Simulation summary

When an O atom (bonded to 3 In and 1 Ga; 2.95 Å from the defect) at interstitial H (charge +1; as a hydroxyl; nearest metals Ga at 2.5 Å, Zn at 2.5 Å, Zn at 2.7 Å, Ga at 2.8 Å and Ga at 3.0 Å) in non-crystalline InGaZnO4 is calculated with DFT-r2SCAN (remark: not checked against measurements; a learned potential made the glass; includes a lasting rearrangement of the glass; without the cell's charged background, about 0.2 eV higher per unit of positive charge; with the core hole its sign may differ), the O 1s binding energy shift without final-state effects, relative to the O average in the defect-free film is -0.18 eV and the change in the atom's initial-state O 1s binding energy on introducing the defect is 0.00 eV.